{"formula": "Cu2LuTbO2Se2", "sg": "P4mm", "xc": "r2SCAN shifted to the HSE06 gap", "remark": "4f levels left out", "calculated absorption onset relative to the band gap [eV]": 0.05, "E_onset (direct absorption, α = 10/μm) [eV]": 3.50, "α_direct at λ = 589 nm [per μm]": 0.00, "η_max of an ideal 0.5 μm thick solar cell (direct transitions only) [%]": 14.9}
{"formula": "Au4Sr4Ba3", "sg": "Immm", "xc": "r2SCAN", "compression modulus [GPa]": 26}